When Au₃InSbBi (P2₁/m) is calculated with DFT (PBEsol), the length of lattice vector a is 7.400 Å, the cell length b is 4.089 Å, the cell length c is 8.852 Å, the theoretical density is 12.86 g/cm³, the average nearest-neighbour interatomic distance is 2.815 Å and the β (conventional cell) is 91.70 degrees.

We ran DFT (PBEsol) on a substitutional mercury impurity at the gallium site (Hg_{Ga}) in InGa₂AlSb₄ (P4̄2m) (substitution level 1/8) (remark: doubtful) and found that its substitution energy is 0.6 eV.

When an isolated sheet of HfTiS₄ (C2/m) (1L nanosheet) is calculated with r2SCAN+rVV10, the calculated bandgap energy is 0.7 eV.

We ran SevenNet-l3i5 (machine-learned potential) on Ga5PAs4 (I-4m2) (remark: without LO-TO splitting) and found that its ω_max(Γ) is 331 cm⁻¹.